DFT results

| Formula | Space group | System | Functional | Remark | Result |
|---|---|---|---|---|---|
| Te | Pm-3m | strained +4.5% in shear between [110] and [001] | r²SCAN+D3(BJ) | doubtful | strain energy E_s 1.066 meV atom⁻¹ |
| NaKNiF4 | I4mm | - | vdW-DF | - | magnetization M 0.29 Bohr magnetons per atom |